First-principles data

r2SCAN+rVV10 run on fluorinated monoclinic HfO2(-111) surface at a F coverage of 18.3 nm⁻², reaction Hf* + 4 F* + H2O(g) → Hf vacancy + HfF3(OH)(g) + HF(g) at a top Hf atom (originally bonded to 6 F; already out on the surface, 6.3 Å from its lattice site), in a rebuilt form of the surface, 1.31 nm² cell (remark: this method missed its lab check on which materials etch; the surface has many rebuilt forms, and lower ones may exist; the surface is metastable, as it has a lower form) finished: overall reaction energy, normalised to the number of atoms removed = 3.09 eV
RPBE//r2SCAN+rVV10 run on fivefold-coordinated site on the α-AlF3 (01-12) surface, reaction Al* + 3 F* + 2 Hdmae(g) → Al vacancy + AlF(dmae)2(g) + 2 HF(g) (dmae = 2-dimethylaminoethoxide) at a top Al atom (originally bonded to 5 F), 1.92 nm² cell (remark: r2SCAN+rVV10 missed its lab check on which materials etch) finished: overall reaction energy, normalised to the number of atoms removed = 3.08 eV
r2SCAN+rVV10 run on SnF4(001), reaction Sn* + 4 F* + 3 Htfac(g) → Sn vacancy + SnF(tfac)3(g) + 3 HF(g) (tfac = trifluoroacetylacetonate) at a top Sn atom (originally bonded to 6 F), 1.65 nm² cell (remark: this method missed its lab check on which materials etch) finished: overall reaction energy, normalised to the number of atoms removed = 4.12 eV
HSE06-D3(BJ)//r2SCAN+rVV10 run on bulk crystalline MnCl2 (R-3m), etch reaction MnCl2(s) + 2 CH3CN(g) → MnCl2(CH3CN)2(g) (remark: only r2SCAN+rVV10 has a lab check's verdict) finished: overall reaction energy, normalised to the number of atoms removed = 0.90 eV
ωB97M-V//r2SCAN+rVV10 run on bulk MgF2 (P42/mnm), etch reaction MgF2(s) + N2H4(g) → MgF2(N2H4)(g) (remark: only r2SCAN+rVV10 has a lab check's verdict) finished: overall reaction energy, normalised to the number of atoms removed = 2.85 eV
r2SCAN+rVV10 run on β-PbF2 (111) surface, reaction Pb* + 2 F* + 2 SiBr4(g) → Pb vacancy + PbBr2(g) + 2 SiFBr3(g) at a top Pb atom (originally bonded to 7 F), 1.35 nm² cell (remark: this method missed its lab check on which materials etch; may include a rearrangement of the surface; the vacancy's form may be peculiar to r2SCAN+rVV10) finished: overall reaction energy, normalised to the number of atoms removed = 0.52 eV
RPBE//r2SCAN+rVV10 run on CdF2(111), reaction Cd* + 2 F* + 2 pyridine(g) → Cd vacancy + CdF2(py)2(g) (py = pyridine) at a top Cd atom (originally bonded to 7 F), 1.50 nm² cell (remark: not checked against measurements) finished: overall reaction energy, normalised to the number of atoms removed = 1.31 eV
RPBE//r2SCAN+rVV10 run on (111) facet of CaF2, reaction Ca* + 2 F* + 2 Zn(C2H5)2(g) → Ca vacancy + Ca(C2H5)2(g) + 2 ZnF(C2H5)(g) at a top Ca atom (originally bonded to 7 F), 1.52 nm² cell (remark: r2SCAN+rVV10 missed its lab check on which materials etch) finished: overall reaction energy, normalised to the number of atoms removed = 7.95 eV